DFT results

| Crystal | System | Theory | Remark | Result |
|---|---|---|---|---|
| amorphous In-Ga-Zn-O (In:Ga:Zn = 2:1:2) | O atom (neighbours Zn at 1.94 Å (which has 4 O), Ga at 1.96 Å (5 O), Zn at 2.03 Å (6 O), Zn at 2.07 Å (5 O)), defect-free, quenched sample 3, 1 eV broadening, energy scale calibrated to ZnO's measured peak | r²SCAN with half a core hole | not checked against measurements; a learned potential made the glass | O K-edge absorption cross section at the 1st of 2 peaks 1.20 Mb; absolute height of the 2nd of 2 peaks in the oxygen K-edge absorption spectrum 0.96 Mb |
| amorphous In-Ga-Zn-O (In:Ga:Zn = 10:1:1) | O atom (neighbours Zn at 1.93 Å (which has 4 O), In at 2.01 Å (4 O), In at 2.08 Å (6 O)), defect-free, quenched sample 4, 1 eV broadening, energy scale calibrated to ZnO's measured peak | r²SCAN with half a core hole | not checked against measurements; a learned potential made the glass | O K-edge absorption cross section at the 1st of 4 peaks 0.93 Mb; absolute height of the 2nd of 4 peaks in the oxygen K-edge absorption spectrum 0.99 Mb; O K-edge XANES peak cross-section (peak 3 of 4) 0.76 Mb; O K-edge XAS peak cross-section (peak 4 of 4) 0.51 Mb |
| amorphous In-Ga-Zn oxide (In:Ga:Zn = 4:2:3) | O atom (of a hydroxyl; neighbours In at 2.08 Å (which has 6 O), In at 2.20 Å (5 O); H at 0.971 Å; 0.97 Å from the defect) at interstitial H (charge +1; as a hydroxyl; nearest metals Ga at 2.4 Å, Zn at 2.5 Å, In at 2.5 Å, Zn at 2.7 Å and In at 2.7 Å), 1 eV broadening, energy scale calibrated to ZnO's measured peak | LAK with a full core hole on r²SCAN geometries | not checked against measurements; a learned potential made the glass | O K-edge absorption cross section at the 1st of 2 peaks 1.19 Mb; absolute height of the 2nd of 2 peaks in the oxygen K-edge absorption spectrum 0.93 Mb |
| a-InGaZnO$_4$ cooled at a rate of 3 × 10¹² K/s | O atom (neighbours Zn at 1.87 Å (which has 4 O), Ga at 1.90 Å (5 O), In at 2.12 Å (6 O)), defect-free, quenched sample 3, 1 eV broadening, energy scale calibrated to ZnO's measured peak | r²SCAN with a full core hole | not checked against measurements; a learned potential made the glass | O K-edge absorption cross section at the 1st of 3 peaks 1.07 Mb; absolute height of the 2nd of 3 peaks in the oxygen K-edge absorption spectrum 0.74 Mb; O K-edge XANES peak cross-section (peak 3 of 3) 0.51 Mb |
| amorphous In-Ga-Zn-O (In:Ga:Zn = 1:1:2) | O atom (neighbours Ga at 1.86 Å (which has 4 O), Zn at 2.09 Å (3 O), In at 2.12 Å (6 O), Zn at 2.13 Å (4 O); 3.5 Å from the defect) at an O vacancy (charge 0; the missing O was bonded to 3 In and 1 Zn; nearest metals In at 1.8 Å, Zn at 1.8 Å, In at 2.2 Å, In at 2.9 Å and Zn at 3.7 Å), 1 eV broadening, energy scale calibrated to ZnO's measured peak | r²SCAN with half a core hole | not checked against measurements; a learned potential made the glass | O K-edge absorption cross section at the 1st of 2 peaks 1.10 Mb; absolute height of the 2nd of 2 peaks in the oxygen K-edge absorption spectrum 1.00 Mb |
| amorphous In-Ga-Zn-O (In:Ga:Zn = 2:1:1) | O atom (neighbours Zn at 1.99 Å (which has 4 O), In at 2.08 Å (5 O), In at 2.08 Å (5 O); 2.75 Å from the defect) at an O vacancy (charge 0; the missing O was bonded to 1 In and 2 Ga; nearest metals Ga at 1.6 Å, Ga at 1.6 Å, In at 2.1 Å, Zn at 3.2 Å and In at 3.2 Å), 1 eV broadening, energy scale calibrated to ZnO's measured peak | r²SCAN with a full core hole | not checked against measurements; a learned potential made the glass | O K-edge absorption cross section at the 1st of 3 peaks 0.70 Mb; absolute height of the 2nd of 3 peaks in the oxygen K-edge absorption spectrum 0.99 Mb; O K-edge XANES peak cross-section (peak 3 of 3) 0.82 Mb |
| amorphous In-Ga-Zn oxide (In:Ga:Zn = 5:1:6) | O atom (neighbours Zn at 2.02 Å (which has 4 O), In at 2.14 Å (5 O), Zn at 2.24 Å (5 O), In at 2.36 Å (6 O)), defect-free, quenched sample 4, 1 eV broadening, energy scale calibrated to ZnO's measured peak | r²SCAN with a full core hole | not checked against measurements; a learned potential made the glass | O K-edge absorption cross section at the 1st of 2 peaks 0.86 Mb; absolute height of the 2nd of 2 peaks in the oxygen K-edge absorption spectrum 0.90 Mb |
| non-crystalline In-Ga oxide of metal composition In:Ga = 1:1 | O atom (neighbours In at 2.04 Å (which has 6 O), In at 2.14 Å (5 O), In at 2.15 Å (7 O); 3.4 Å from the defect) at an O vacancy (charge 0; the missing O was bonded to 1 In and 2 Ga; nearest metals Ga at 1.4 Å, Ga at 1.6 Å, In at 2.6 Å, In at 3.8 Å and In at 3.9 Å), 1 eV broadening, energy scale calibrated to ZnO's measured peak | r²SCAN with a full core hole | not checked against measurements; a learned potential made the glass | O K-edge absorption cross section at the 1st of 5 peaks 1.23 Mb; absolute height of the 2nd of 5 peaks in the oxygen K-edge absorption spectrum 0.69 Mb; O K-edge XANES peak cross-section (peak 3 of 5) 0.76 Mb; O K-edge XAS peak cross-section (peak 4 of 5) 0.47 Mb; O K-edge XAS peak cross-section (peak 5 of 5) 0.36 Mb |
| am-Ga$_2$O$_3$ | O atom (of a hydroxyl; neighbours Ga at 1.89 Å (which has 4 O), Ga at 1.99 Å (5 O); H at 0.985 Å; 0.98 Å from the defect) at interstitial H (charge +1; as a hydroxyl; nearest metals Ga at 2.4 Å, Ga at 2.5 Å, Ga at 2.8 Å, Ga at 3.3 Å and Ga at 3.3 Å), 1 eV broadening, energy scale calibrated to ZnO's measured peak | r²SCAN with a full core hole | not checked against measurements; a learned potential made the glass; includes a lasting rearrangement of the glass | O K-edge absorption cross section at the 1st of 3 peaks 1.45 Mb; absolute height of the 2nd of 3 peaks in the oxygen K-edge absorption spectrum 1.31 Mb; O K-edge XANES peak cross-section (peak 3 of 3) 0.41 Mb |
| non-crystalline In-Zn oxide of metal composition In:Zn = 1:3 | O atom (neighbours Zn at 1.96 Å (which has 4 O), Zn at 2.05 Å (4 O), In at 2.07 Å (5 O), Zn at 2.36 Å (5 O), Zn at 2.44 Å (5 O)), defect-free, quenched sample 2, 1 eV broadening, energy scale calibrated to ZnO's measured peak | r²SCAN with half a core hole | not checked against measurements; a learned potential made the glass | O K-edge absorption cross section at the 1st of 4 peaks 1.00 Mb; absolute height of the 2nd of 4 peaks in the oxygen K-edge absorption spectrum 1.03 Mb; O K-edge XANES peak cross-section (peak 3 of 4) 0.47 Mb; O K-edge XAS peak cross-section (peak 4 of 4) 0.46 Mb |
| amorphous In-Ga-Zn-O (In:Ga:Zn = 1:3:2) | O atom (neighbours Ga at 1.82 Å (which has 4 O), Ga at 1.87 Å (5 O), Zn at 2.01 Å (5 O); 3.31 Å from the defect) at an O vacancy (charge +2; the missing O was bonded to 1 In, 1 Ga and 1 Zn; nearest metals In at 2.4 Å, Zn at 2.4 Å, Ga at 3.2 Å, Ga at 3.3 Å and In at 3.4 Å), 1 eV broadening, energy scale calibrated to ZnO's measured peak | r²SCAN with a full core hole | not checked against measurements; a learned potential made the glass; includes a lasting rearrangement of the glass | O K-edge absorption cross section at the 1st of 3 peaks 1.02 Mb; absolute height of the 2nd of 3 peaks in the oxygen K-edge absorption spectrum 0.93 Mb; O K-edge XANES peak cross-section (peak 3 of 3) 0.81 Mb |
| amorphous In-Ga-Zn-O (In:Ga:Zn = 1:3:6) | mean spectrum of 8 random O atoms, defect-free, quenched sample 1, 1 eV broadening, energy scale calibrated to ZnO's measured peak | r²SCAN with half a core hole | not checked against measurements; a learned potential made the glass | O K-edge absorption cross section at the 1st of 2 peaks 0.92 Mb; absolute height of the 2nd of 2 peaks in the oxygen K-edge absorption spectrum 1.05 Mb |
| amorphous In-Ga-Zn oxide (In:Ga:Zn = 2:2:1) | O atom (neighbours Ga at 1.85 Å (which has 4 O), In at 2.09 Å (6 O), In at 2.11 Å (6 O)), defect-free, quenched sample 4, 1 eV broadening, energy scale calibrated to ZnO's measured peak | r²SCAN with a full core hole | not checked against measurements; a learned potential made the glass | O K-edge absorption cross section at the 1st of 5 peaks 1.10 Mb; absolute height of the 2nd of 5 peaks in the oxygen K-edge absorption spectrum 0.89 Mb; O K-edge XANES peak cross-section (peak 3 of 5) 0.82 Mb; O K-edge XAS peak cross-section (peak 4 of 5) 0.39 Mb; O K-edge XAS peak cross-section (peak 5 of 5) 0.35 Mb |
| non-crystalline In-Ga oxide of metal composition In:Ga = 3:1 | O atom (neighbours Ga at 1.84 Å (which has 4 O), Ga at 1.87 Å (5 O), In at 2.22 Å (6 O)), defect-free, quenched sample 4, 1 eV broadening, energy scale calibrated to ZnO's measured peak | r²SCAN with half a core hole | not checked against measurements; a learned potential made the glass | O K-edge absorption cross section at the 1st of 3 peaks 0.91 Mb; absolute height of the 2nd of 3 peaks in the oxygen K-edge absorption spectrum 1.16 Mb; O K-edge XANES peak cross-section (peak 3 of 3) 0.95 Mb |
| amorphous In-Ga-Zn oxide (In:Ga:Zn = 1:2:1) | O atom (neighbours Zn at 1.87 Å (which has 3 O), Ga at 1.88 Å (5 O), Zn at 2.09 Å (4 O), In at 2.36 Å (6 O); 2.41 Å from the defect) at an O vacancy (charge +2; the missing O was bonded to 1 Ga and 3 Zn; nearest metals Zn at 2.2 Å, Zn at 2.4 Å, Ga at 2.7 Å, Zn at 2.9 Å and In at 3.5 Å), 1 eV broadening, energy scale calibrated to ZnO's measured peak | LAK with a full core hole on r²SCAN geometries | not checked against measurements; a learned potential made the glass | O K-edge absorption cross section at the 1st of 3 peaks 1.08 Mb; absolute height of the 2nd of 3 peaks in the oxygen K-edge absorption spectrum 0.68 Mb; O K-edge XANES peak cross-section (peak 3 of 3) 0.49 Mb |
| amorphous In-Ga-Zn oxide (In:Ga:Zn = 3:1:1) | O atom (neighbours Ga at 1.83 Å (which has 4 O), Ga at 1.89 Å (5 O), Zn at 1.97 Å (5 O)), defect-free, quenched sample 4, 1 eV broadening, energy scale calibrated to ZnO's measured peak | r²SCAN with a full core hole | not checked against measurements; a learned potential made the glass | O K-edge absorption cross section at the 1st of 2 peaks 1.37 Mb; absolute height of the 2nd of 2 peaks in the oxygen K-edge absorption spectrum 1.33 Mb |
| am-In$_2$O$_3$ | O atom (of a hydroxyl; neighbours In at 2.18 Å (which has 5 O), In at 2.19 Å (5 O), In at 2.29 Å (7 O); H at 1.001 Å; 1.0 Å from the defect) at interstitial H (charge +1; as a hydroxyl; nearest metals In at 2.5 Å, In at 2.5 Å, In at 2.7 Å, In at 2.8 Å and In at 2.9 Å), 1 eV broadening, energy scale calibrated to ZnO's measured peak | LAK with a full core hole on r²SCAN geometries | not checked against measurements; a learned potential made the glass | O K-edge absorption cross section at the 1st of 2 peaks 0.83 Mb; absolute height of the 2nd of 2 peaks in the oxygen K-edge absorption spectrum 1.22 Mb |